DFT results

* gaseous AsBr3, name: arsenic tribromide: CCSD(T)//ωB97X-D3(BJ) (remark: not checked against measurements) adiabatic ionization energy 9.76 eV, vertical electron affinity 0.58 eV, adiabatic electron affinity 1.99 eV, anion vertical detachment energy 3.85 eV
* gaseous MoMeF4, name: tetrafluoro(methyl)molybdenum: CCSD(T)//ωB97X-D3(BJ) (remark: not checked against measurements; a ground state's spin is unsure) adiabatic ionization energy 9.30 eV
* gaseous Cu(acac)2, name: bis(acetylacetonato)copper: ωB97M-V//ωB97X-D3(BJ) (remark: not checked against measurements; a ground state's spin is unsure) adiabatic ionization energy 7.84 eV
* gaseous Ta(OH), name: hydroxotantalum: PBE0-D3(BJ)//ωB97X-D3(BJ) (remark: not checked against measurements; a ground state's spin is unsure) adiabatic ionization energy 6.66 eV
* gaseous W(CO)3(SMe2), name: tricarbonyl(dimethyl sulfide)tungsten: ωB97M-V//ωB97X-D3(BJ) (remark: not checked against measurements) adiabatic ionization energy 6.87 eV
* gaseous Hguan, name: N,N'-diisopropyl-N'',N''-dimethylguanidine: r²SCAN-D4//ωB97X-D3(BJ) adiabatic ionization energy 6.91 eV
* gaseous SF2Br, name: bromodifluorosulfur: B2GP-PLYP-D3(BJ)//ωB97X-D3(BJ) adiabatic ionization energy 8.06 eV
* gaseous CH2CCFCF2: ωB97M-V//ωB97X-D3(BJ) (remark: not checked against measurements) adiabatic ionization energy 7.42 eV
* gaseous AsOCl2, name: dichlorooxoarsenic: ωB97M-V//ωB97X-D3(BJ) (remark: not checked against measurements) adiabatic ionization energy 9.62 eV, vertical electron affinity 3.63 eV, adiabatic electron affinity 4.25 eV, anion vertical detachment energy 4.62 eV
* gaseous Hf(GeH3)Cl2, name: dichloro(germyl)hafnium: ωB97M-V//ωB97X-D3(BJ) (remark: not checked against measurements) adiabatic ionization energy 7.37 eV
* gaseous SnMe2(GeH3), name: (germyl)dimethyltin: ωB97M-V//ωB97X-D3(BJ) (remark: not checked against measurements) adiabatic ionization energy 6.41 eV
* gaseous CFBrCF: ωB97M-V//ωB97X-D3(BJ) (remark: not checked against measurements; a ground state's spin is unsure) adiabatic ionization energy (the cation is rearranged) 9.41 eV
* gaseous AsH, name: arsenic monohydride: r²SCAN-D4//ωB97X-D3(BJ) adiabatic ionization energy 9.79 eV
* gaseous GeCl2(SMe), name: dichloro(methanethiolato)germanium: ωB97M-V//ωB97X-D3(BJ) (remark: not checked against measurements) adiabatic ionization energy 7.63 eV
* gaseous HfCl2(NiPr2), name: dichloro(diisopropylamido)hafnium: ωB97M-V//ωB97X-D3(BJ) (remark: not checked against measurements) adiabatic ionization energy (the cation is rearranged) 6.08 eV
* gaseous CH2SH, name: sulfanylmethyl radical: r²SCAN-D4//ωB97X-D3(BJ) adiabatic ionization energy 7.73 eV